Computed values

harmonic transition-state theory on RPBE//rev-vdW-DF2 gives the reaction CH3CH(CH3)OH* → CH3CH(CH3)O* + H* on Ru(0001) precovered with 4.9 C2H5 per nm² (1.02 nm² cell) (remark: the layer has a lower arrangement that the search missed; the search may have missed a lower arrangement of the layer; any barrier to entering the layer is left out; may be too fast, as any rise to the separated fragments isn't counted) a log10 of the reaction probability per collision from the gas (300 °C, if the layer doesn't block it) of -16.6.
harmonic transition-state theory on RPBE//rev-vdW-DF2 gives the reaction Mo(CH2CHCH2)4* → Mo(CH2CHCH2)3* + CH2CHCH2* on Mo(110) precovered with 2.9 CH2CHCH2 per nm² (1.75 nm² cell) (remark: the layer rearranges into a higher form than its reference, and a lower one may exist; the search may have missed a lower arrangement of the layer; any barrier to entering the layer is left out; no saddle, and the path may rise further; may be too fast, as any rise to the separated fragments isn't counted) a log10 of the reaction probability per collision from the gas (300 °C, if the layer doesn't block it) of -14.2.